When an O atom (bonded to 2 Si at 1.62 to 1.63 Å with an angle of 150°; 4.6 Å into the amorphous SiO2 from the interface at the Si face (0001) of 4H-SiC) in a stack of nitrogen-containing SiO2 on the ±(0001) surfaces of 4H-SiC is calculated with r2SCAN ΔSCF on HSE06 geometries (remark: atoms' shifts narrowly missed their lab check; one small model of the interface), the core-level O 1s binding-energy shift (relative to the mean line inside the amorphous SiO2) is 0.18 eV.
We ran PBEsol ΔSCF on r2SCAN+rVV10 geometries on an O atom (in a molecule with no bond to the surface; bonded to H and C; accepting 2 H bonds from O, donating an H bond to O) of intact adsorbed MeOH on hydroxylated α-Al2O3(0001) (15.3 bridging OH/nm²) (coverage 0.73 per nm²) (remark: not checked against measurements) and found that its core-level O 1s binding-energy shift (relative to O bonded to H and C in gaseous MeOH) is -2.28 eV.